| crystal | system | method | remark | s-like net spin within the atom's PAW radius [electrons] | α minus β p-electron population in the atom's PAW sphere [electrons] |
|---|---|---|---|---|---|
| low-density non-crystalline InGaZnO₄ (mass density 4.75 g/cm³) | O atom (neighbours Zn at 1.79 Å (which has 3 O), Ga at 1.87 Å (4 O), In at 2.39 Å (6 O); 3.52 Å from the defect) at an O vacancy (charge +1; the missing O was bonded to 1 In, 1 Ga and 2 Zn; nearest metals Zn at 2.1 Å, Ga at 2.2 Å, In at 2.4 Å, Zn at 2.9 Å and Zn at 2.9 Å) | HSE06 on r²SCAN geometries | a learned potential made the glass; this form is never the stable one in HSE06 | 0.003 | 0.037 |